First-principles data

Task: estimate the r2SCAN+rVV10 with HSE06 band edges result for SnCdSbP (#9).
Answer: p-type Fermi-level pinning energy relative to the valence band maximum -0.09 eV and n-type pinning energy below the conduction band minimum -0.29 eV

Q: What does r2SCAN with HSE06 band edges give for NdOCl (P4/nmm)?
A: The p-type Fermi-level pinning energy relative to the valence band maximum is 0.99 eV and the n-type pinning energy below the conduction band minimum is -0.20 eV.

Q: What does r2SCAN with HSE06 band edges give for CsSbF₆ (#148) (remark: only lower bounds)?
A: The p-type Fermi-level pinning energy relative to the valence band maximum is 0.80 eV and the n-type pinning energy below the conduction band minimum is 0.45 eV.

Q: What does r2SCAN+rVV10 with HSE06 band edges give for Ag₂GeTe₂S (#36)?
A: The p-type Fermi-level pinning energy relative to the valence band maximum is -0.23 eV.

Task: estimate the r2SCAN with HSE06 band edges result for Ag2SiO3 (P212121) (remark: only lower bounds).
Answer: p-type Fermi-level pinning energy relative to the valence band maximum -0.30 eV and n-type pinning energy below the conduction band minimum 0.26 eV

Q: What does r2SCAN+rVV10 with HSE06 band edges give for Sn₂HgMgP₄ (#82)?
A: The p-type Fermi-level pinning energy relative to the valence band maximum is 0.59 eV and the n-type pinning energy below the conduction band minimum is -0.27 eV.

Task: estimate the r2SCAN with HSE06 band edges result for skutterudite IrAs₃.
Answer: p-type Fermi-level pinning energy relative to the valence band maximum -1.51 eV and n-type pinning energy below the conduction band minimum -0.26 eV

Task: estimate the r2SCAN+rVV10 with HSE06 band edges result for Ga₂AgAsSe₂ (#119).
Answer: p-type Fermi-level pinning energy relative to the valence band maximum 0.05 eV and n-type pinning energy below the conduction band minimum 0.18 eV

Task: estimate the r2SCAN with HSE06 band edges result for ZrHf₇O₁₆ (#1).
Answer: p-type Fermi-level pinning energy relative to the valence band maximum 0.97 eV

Q: What does r2SCAN with HSE06 band edges give for chalcopyrite ZnSiAs2 (I-42d)?
A: The p-type Fermi-level pinning energy relative to the valence band maximum is -0.37 eV and the n-type pinning energy below the conduction band minimum is 0.43 eV.

Q: What does r2SCAN with HSE06 band edges give for cubic BAs (F-43m)?
A: The p-type Fermi-level pinning energy relative to the valence band maximum is -0.98 eV and the n-type pinning energy below the conduction band minimum is -0.20 eV.

Task: estimate the r2SCAN+rVV10 with HSE06 band edges result for TlSbP₂S₆ (#4).
Answer: p-type Fermi-level pinning energy relative to the valence band maximum 0.51 eV

Task: estimate the r2SCAN with HSE06 band edges result for Zn₂GeSiN₄ (#82).
Answer: p-type Fermi-level pinning energy relative to the valence band maximum 1.44 eV and n-type pinning energy below the conduction band minimum 0.46 eV

Q: What does r2SCAN with HSE06 band edges give for ErNaS₂ (#166)?
A: The p-type Fermi-level pinning energy relative to the valence band maximum is 0.50 eV and the n-type pinning energy below the conduction band minimum is -0.49 eV.

Task: estimate the r2SCAN+rVV10 with HSE06 band edges result for zinc-blende GaSb (F-43m).
Answer: p-type Fermi-level pinning energy relative to the valence band maximum -0.85 eV and n-type pinning energy below the conduction band minimum -0.12 eV

Task: estimate the r2SCAN+rVV10 with HSE06 band edges result for HgMg₂Se₃ (#9).
Answer: p-type Fermi-level pinning energy relative to the valence band maximum 0.33 eV and n-type pinning energy below the conduction band minimum -0.06 eV